Simulation summary

| crystal | space group | functional | single-crystal elastic constant C44 [GPa] | ν_VRH | isotropic aggregate VP [km/s] | polycrystalline shear wave velocity [km/s] | ΘD (elastic) [K] |
|---|---|---|---|---|---|---|---|
| CsMo3Te3 | P63/m | DFT-PBEsol | 12.99 | 0.260 | 2.687 | 1.530 | 165.2 |